orthorhombic gadolinium manganite / PBE+D3 / total magnetic moment per atom 0.60 μB/atom
Cr2(SO4)3 (space group R-3) / DFT-PBEsol (remark: in its own antiferromagnetic order) / total magnetic moment per atom 0.00 μB/atom
diiron arsenide (Fe2As) (space group P4/nmm) / DFT-PBEsol (remark: in its own antiferromagnetic order) / total magnetic moment per atom 0.00 μB/atom
hexagonal Pd2Ge / vdW-DF-cx / total magnetic moment per atom 0.00 μB/atom
fluorite-type lanthanum dihydride / r2SCAN+D3 / total magnetic moment per atom 0.00 μB/atom
orthorhombic europium manganite / BLYP / total magnetic moment per atom 0.60 μB/atom
tetragonal cesium superoxide / DFT-PBEsol / total magnetic moment per atom 0.33 μB/atom
cobalt phosphorus trisulfide (CoPS3) (space group C2/m) / RPBE (remark: it relaxed far from the starting structure; in its own antiferromagnetic order) / total magnetic moment per atom 0.00 μB/atom